Calculated properties

[DFT (PBEsol)] zirconium titanate (Cmmm, No. 65) (remark: doubtful): average electron effective mass = 0.91 m0
[DFT (PBEsol)] titania (P6422, No. 181), (0001) biaxial strain, ε = -3%: average electron effective mass = 1.16 m0; vs lab value: unstrained TiO2 (anatase, I41/amd): electron mass 1 m_e (smallest effective mass, slightly oxygen-deficient)
[DFT (PBE)] O9 Pb3 Sn1 Ti2 (P4mm, No. 99): average electron effective mass = 0.52 m0
[GLLB-SC] Mg1 S1 Se1 Zn1 (Pmm2, No. 25), +2% strain along the [001] axis, no transverse cell relaxation: average electron effective mass = 0.22 m0
[DFT (PBEsol)] Al3 B4 N8 Sc1 (Pm, No. 6): average electron effective mass = 1.22 m0
[optB88-vdW] Nb2 Pd3 Se8 (Pbam, No. 55): average electron effective mass = 0.62 m0
[DFT (PBEsol)] Cd3 Hg1 S2 Se2 (Pmm2, No. 25), (100) biaxial strain, ε = -0.75%: average electron effective mass = 0.04 m0
[PBE+D3(BJ)] Br8 Hf1 Ti1 (P2, No. 3) (remark: doubtful): average electron effective mass = 3.36 m0
[r2SCAN meta-GGA] Ba1 O6 Pb1 Sn2 (Amm2, No. 38): average electron effective mass = 0.25 m0
[DFT-LDA] InAlO3 (R3), +2.25% biaxial strain in the (0001) plane, other dimensions held: average electron effective mass = 0.26 m0
[DFT (PBEsol)] Hg1 Mg2 S1 Te3 Zn1 (Pmm2, No. 25), (001) biaxial strain, ε = +0.5%: average electron effective mass = 0.11 m0
[revPBE] chalcopyrite magnesium silicon nitride, ε_[001] = -0.5%, uniaxial (remark: doubtful: the differences between the cells may be largely numerical noise or rounding): average electron effective mass = 0.43 m0
[DFT (PBEsol)] Br3 Cl3 Ge2 Rb2 (P-4m2, No. 115): average electron effective mass = 0.08 m0
[DFT (PBEsol)] Al1 O6 Sc3 (Cm, No. 8), at the lattice parameters of Ga3AlO6 (remark: doubtful): average electron effective mass = 1.66 m0
[PBEsol+D3(BJ)] Li8 O1 S3 (Pm-3m, No. 221), (001) biaxial strain, ε = +0.75%: average electron effective mass = 0.51 m0
[WC] B2AlP2As (P3m1) (remark: doubtful): average electron effective mass = 0.37 m0
[DFT (PBEsol)] Cd2 Mo1 O7 Si1 (Cm, No. 8) (remark: doubtful): average electron effective mass = 3.72 m0
[DFT (PBEsol)] HfSi5N8 (Pm), +1.2% biaxial strain in the (001) plane (remark: doubtful): average electron effective mass = 0.79 m0
[r2SCAN meta-GGA] Hf3 N2 O3 (Cmcm, No. 63), ε_[100] = -1.5%, uniaxial: average electron effective mass = 0.94 m0
[DFT (PBE)] hafnium orthosilicate (C2, No. 5), at the lattice parameters of TiSiO4: average electron effective mass = 0.63 m0
[rSCAN] LaLuAl2O6 (R32): average electron effective mass = 1.48 m0
[r2SCAN meta-GGA] Ge1 Hf2 O8 Si1 (C2/m, No. 12): average electron effective mass = 0.43 m0
[GLLB-SC] PtPdSe2S2, sheet, +1.6% biaxial strain in its plane: average electron effective mass = 0.60 m0
[DFT (PBE)] Ge1 O6 Si2 (C222, No. 21), ε_[100] = -1%, uniaxial: average electron effective mass = 0.54 m0